crystal	symmetry	case	method	result
Cs4Fe2O5	C2/c	-	PBE+U	lattice constant a 7.593 Å; lattice constant b 18.42 Å; lattice constant c 7.782 Å; β of the conventional cell 106.8 °
Cs2RbInF6	Fm-3m	-4.5% uniaxial strain along [111]	PBEsol	lattice constant a 9.414 Å; density 4.631 g/cm³; mean distance to the nearest neighbour 2.352 Å; shortest distance from Rb to its first shell of neighbours 2.628 Å; longest distance from Rb to its first shell of neighbours 2.628 Å; mean transverse strain 1.853 %
Mn6P4Sn	P-6m2	-	PBE	lattice constant a 6.922 Å; lattice constant c 3.305 Å
C4Ge2Si5Sn	R3	-	r²SCAN	lattice constant a 5.938 Å; lattice constant c 16.91 Å; density 4.364 g/cm³; mean distance to the nearest neighbour 2.012 Å
Hf2S8SnTi	-	nanosheet, uniaxial strain of +1% in the sheet plane, transverse to the shortest primitive vector	PBEsol	lattice constant a 3.545 Å; lattice constant b 12.51 Å; mean distance to the nearest neighbour 2.480 Å; height between the outermost atoms 3.089 Å; shortest distance from S to its first shell of neighbours 2.378 Å; longest distance from S to its first shell of neighbours 2.638 Å
Pb2TiMnO6	P4/mmm	-1.6% uniaxial strain along [110]	LDA	lattice constant a 3.827 Å; lattice constant c 7.659 Å; density 9.080 g/cm³; mean distance to the nearest neighbour 2.047 Å; shortest distance from O to its first shell of neighbours 1.858 Å; longest distance from O to its first shell of neighbours 1.972 Å
Ge2PbSi	P-4m2	uniaxial strain ∥ [110]: -0.5%	PBEsol	lattice constant a 4.140 Å; lattice constant c 6.024 Å; density 6.120 g/cm³; mean distance to the nearest neighbour 2.507 Å; shortest distance from Ge to its first shell of neighbours 2.449 Å; longest distance from Ge to its first shell of neighbours 2.681 Å
Ge2NiPd	Pmn21	(001) in-plane biaxial strain of -4.5%	r²SCAN	lattice constant a 3.361 Å; lattice constant b 5.307 Å; lattice constant c 6.420 Å; density 8.999 g/cm³; mean distance to the nearest neighbour 2.404 Å; shortest distance from Ni to its first shell of neighbours 2.423 Å
Al3CoCuNi	Amm2	-	r²SCAN	lattice constant a 2.846 Å; lattice constant b 4.083 Å; lattice constant c 12.31 Å; density 6.087 g/cm³; mean distance to the nearest neighbour 2.464 Å; shortest distance from Ni to its first shell of neighbours 2.456 Å
PdReRhSn	F-43m	at 15 GPa	PBEsol	lattice constant a 6.188 Å; density 14.42 g/cm³; mean distance to the nearest neighbour 2.679 Å; mean distance from the Re site to its 8 nearest neighbours 2.679 Å
Pb5SSe2Te2	R3m	(0001) in-plane biaxial strain of +2.4%	PBEsol	lattice constant a 4.487 Å; lattice constant c 52.18 Å; density 8.109 g/cm³; mean distance to the nearest neighbour 3.086 Å; shortest distance from Se to its first shell of neighbours 3.077 Å; longest distance from Se to its first shell of neighbours 3.093 Å
O9RuV3	C2/c	-	PBE+U	lattice constant a 14.43 Å; lattice constant b 7.065 Å; lattice constant c 10.29 Å; β of the conventional cell 126.2 °